amorphous InGaZnO4 of low density (5.53 g/cm³), O atom (bonded to 1 In, 2 Ga and 1 Zn; 3.84 Å from the defect) at interstitial H (charge +1; as a hydroxyl; nearest metals In at 2.7 Å, In at 2.7 Å, Ga at 2.9 Å, In at 3.6 Å and Ga at 4.0 Å) / DFT (r2SCAN) (remark: such values missed their lab check; a learned potential made the glass) / ¹⁷O quadrupolar coupling constant C_Q -2.93 MHz / asymmetry η_Q of the quadrupole coupling tensor 0.45
Σ13 (111) twist grain boundary in diamond-cubic Si / hybrid DFT (HSE06) (remark: from thin grains and few k-points, so it can be tenths of an eV off) / theoretical band gap 1.43 eV / energy of the highest occupied state relative to the bulk valence-band top -0.11 eV / lowest empty level relative to the bulk CBM 0.18 eV
oxygen vacancy near the Al2O3/Al0.25Ga0.75N(0001) interface, 1.1 Å into the amorphous Al2O3 from interface 2, the N face, (000-1), of Al0.25Ga0.75N against Al2O3, total charge +1, reaction: H in the O vacancy → the vacancy + H on a nearby anion / DFT (r2SCAN) (remark: one path at one site in one model; the products have a lower arrangement; not checked against measurements) / barrier height for the reverse reaction 0.72 eV / ΔE = E_final − E_initial 1.47 eV
h-BN (P63/mmc), interstitial Zn / r²SCAN+rVV10 with HSE06 band edges (remark: a lower state may be missing; such peaks were too low in GaN) / peak photon energy emitted if electron capture by the +1 charge state is radiative 2.05 eV
aqueous hydrolysis of the silicon model compound Si(OH)3-SiH3 at the Si-Si bond, +3 explicit H2O, pure H2O, associative, not the lowest path found / DLPNO-CCSD(T)/CBS//B3LYP-D4 plus ωB97M-V/SMD solvation (remark: this method missed its lab check) / free energy of activation ΔG_act (25 °C, max. rise from reactants or any prior minimum) 117.1 kJ mol⁻¹
tellurium-doped silicon (Fd-3m) with a substitutional dopant concentration of 9.2×10²⁰ cm⁻³ (1.85 at.%), periodic charge-neutral doping, pristine r2SCAN lattice constants, SOC not included / LAK on r²SCAN geometries (remark: not checked against measurements) / doping-induced valence band edge shift (aligned at the host cores) -0.099 eV / valence-band-edge spectral weight after doping 98 % / atom-projected weight of Te at the valence band edge E_V 3.1 % / shift of the conduction band minimum on doping, referenced to the host atomic cores -0.186 eV / retained spectral weight at the conduction band minimum (CBM) 81 % / Te share of the CB edge 9.0 %
Si-terminated Mo5Si3(110) with an adlayer of P atoms, 1.01 nm² surface supercell / rev-vdW-DF2 (remark: not checked against measurements; lies above a mixture of thinner and denser layers in rev-vdW-DF2) / mean reaction energy per adsorbate for forming the adlayer from PH3(g) and H2(g), at 9.9 nm⁻² -0.69 eV
gaseous InEt, name: ethylindium / ωB97X-D3(BJ) / E_ZPE 1.718 eV / ω_min (harmonic) 130 cm⁻¹ / maximum harmonic vibrational wavenumber 3090 cm⁻¹